Calculated properties

Formula; Case; Theory; Remark; Result
transition state in the aqueous cleavage of the Si-N bond of Si(CH3)2(NH2)-NHSiH3 (a cluster model of SiCN) by water; "3 further explicit waters, in pure water, direct path with no adduct; at this point: Si-O forms, Si-N breaks and H transfer"; B3LYP-D4/C-PCM; -; "r(Si–N_leaving) 1.909 Å; imaginary frequency magnitude 90 cm^-1; forming Si–O bond distance 2.592 Å; forming bond–leaving group bond angle 170 °"
elementary step BH2N(C(CH3)(NCH3))(CH3)* → BHN(C(CH3)(NCH3))(CH3)* + H* on the (111) surface of copper; -; RPBE//rev-vdW-DF2; -; energy of the activated complex relative to the reactant in the gas phase 1.01 eV
single Ga atom on freestanding pristine monolayer SnS2 in the 1T phase; at the transition state for passing through; r2SCAN+rVV10; the spin state depends on the k-mesh; "Hirshfeld-partitioned spin magnetization on Ga 0.01 Bohr magnetons; spin moment of the whole cell (N↑ − N↓) 1 Bohr magnetons"
surface reaction Al(CH3CH(CH2)CH3)F(ads) → AlF(ads) + CH3CH(CH2)CH3(ads) on aluminum-terminated Al3Ti(110); -; RPBE//rev-vdW-DF2; the top lies below the separated reactants or products; activation barrier relative to the adsorbed reactant 0.51 eV
5-atom W nanocluster on adsorbate-free beta-Mo2N(001); lowest form found, unreacted with the surface; RPBE; "the same calculation in r2SCAN+rVV10 missed its lab check; rests on an intact structure that is metastable against reacting with the surface"; "Eb/n relative to isolated adatoms (positive = attractive) 1.08 eV; reaction energy for cluster(N) → cluster(N−1) + isolated adatom, all adsorbed 1.53 eV; energy per atom above the bulk-metal reference 1.87 eV; binding energy per atom relative to free atoms (positive = bound) 5.79 eV; fragmentation energy into adsorbed clusters of 3 and 2 atoms 2.78 eV"
HBr on hydroxylated bixbyite Y2O3(111) with 3.1 bridging OH per nm²; coverage 0.52 per nm², intact; r2SCAN+rVV10; at best metastable, as a reacted form is lower in r2SCAN+rVV10; "E_def,surf 0.01 eV; adsorbate distortion energy 0.00 eV; interaction energy between the deformed adsorbate and the deformed surface -0.43 eV; ΔEc,nl on adsorption (nonlocal dispersion term) -0.17 eV; ΔZPE of adsorption 0.03 eV; highest harmonic ν̃ of the adsorbate 2557 cm^-1"
K_i in amorphous MgSiO3; charge +1, Fermi level at mid-gap, mean over cells' lowest sites; PBEsol on r2SCAN geometries; "not checked against measurements; a learned potential made the glass; the glass settled further in some cells"; "E_sol (ref. bulk K) -2.25 eV; solution energy relative to a free K atom -3.18 eV"
bare rutile TiO2(110); ordered monolayer of the thiol C12H26S (R-SH → RS* + H*, R = dodecyl, H* on a surface anion), 3.49 molecules per nm², 2 per cell; optB88-vdW on rev-vdW-DF2 geometries; "not checked against measurements; sensitive to the slab's thickness; protons moved, so the layer isn't quite the equation's product"; average reaction energy per adsorbate (uncoated surface and gas as reference, negative = favourable) -2.28 eV